Computed values

Q: What does optB88-vdW give for Co7Si (#225)?
A: The DOS within ~0.4 eV of EF is 1.466 states/eV per atom, the spin polarization near the Fermi level is -32.19 % and the highest spin magnetic moment among all atomic sites is 1.391 μ_B.

Task: estimate the N12 result for a neutral Bi vacancy in Sr2AlBiO6 (P21/c) (40-atom cell, from the pure elements) (remark: doubtful: it includes the strain energy of another functional's geometry).
Answer: formation energy 8.5 eV

Task: estimate the PET-OMAD-S (machine-learned potential) result for a neutral hafnium-on-niobium antisite in HfTa4Nb2C7 (#2) (28 atoms per supercell, pure elements as reference).
Answer: formation energy -1.0 eV

Q: What does HSE06 give for BaAg2Ga3 (#191)?
A: The average volume per atom is 22 Å³ per atom.